[scalar-relativistic MP2] Al + Sc system (two neutral atoms in free space), lowest electronic state found, head-on collision, vs. center-of-mass energy (remark: not checked against measurements): classical turning point at 1 eV = 2.083 Å, classical turning point at 3 eV = 1.804 Å, classical turning point at 10 eV = 1.485 Å, classical turning point at 30 eV = 1.214 Å, classical turning point at 100 eV = 0.932 Å, classical turning point at 300 eV = 0.647 Å
[scalar-relativistic PBE0] system of two uncharged Kr atoms in free space, lowest electronic state found, head-on collision, vs. center-of-mass energy (remark: the same calculation in r2SCAN missed its lab check on noble gases' repulsion below 80 eV): classical turning point at 1000 eV = 0.624 Å, classical turning point at 3000 eV = 0.4388 Å
[scalar-relativistic ωB97M-V] Zr + Xe system (two neutral atoms in free space), lowest electronic state found, head-on collision, vs. center-of-mass energy (remark: not checked against measurements): classical turning point at 1 eV = 2.552 Å, classical turning point at 3 eV = 2.265 Å, classical turning point at 10 eV = 1.934 Å, classical turning point at 30 eV = 1.621 Å, classical turning point at 100 eV = 1.280 Å, classical turning point at 300 eV = 0.978 Å
[scalar-relativistic CCSD(T)] In + Bi system (two neutral atoms in free space), lowest electronic state found, head-on collision, vs. center-of-mass energy (remark: not checked against measurements; lacks spin-orbit coupling, which matters here): classical turning point at 1 eV = 2.193 Å, classical turning point at 3 eV = 2.046 Å, classical turning point at 10 eV = 1.815 Å, classical turning point at 30 eV = 1.568 Å, classical turning point at 100 eV = 1.288 Å
[scalar-relativistic r2SCAN] F + Cl system (two neutral atoms in free space), lowest electronic state found, head-on collision, vs. center-of-mass energy (remark: not checked against measurements): classical turning point at 1 eV = 1.276 Å, classical turning point at 3 eV = 1.218 Å, classical turning point at 10 eV = 1.099 Å, classical turning point at 30 eV = 0.944 Å, classical turning point at 100 eV = 0.749 Å, classical turning point at 300 eV = 0.563 Å
[scalar-relativistic PBE0] Sn + Sb system (two neutral atoms in free space), lowest electronic state found, head-on collision, vs. center-of-mass energy (remark: not checked against measurements): classical turning point at 1000 eV = 0.732 Å, classical turning point at 3000 eV = 0.529 Å
[scalar-relativistic Hartree-Fock] K + Ti system (two neutral atoms in free space), lowest electronic state found, head-on collision, vs. center-of-mass energy (remark: not checked against measurements): classical turning point at 3000 eV = 0.316 Å
[scalar-relativistic CCSD(T)] O + Ca system (two neutral atoms in free space), lowest electronic state found, head-on collision, vs. center-of-mass energy (remark: not checked against measurements): classical turning point at 1 eV = 1.367 Å, classical turning point at 3 eV = 1.304 Å, classical turning point at 10 eV = 1.156 Å, classical turning point at 30 eV = 0.960 Å, classical turning point at 300 eV = 0.561 Å, classical turning point at 1000 eV = 0.3547 Å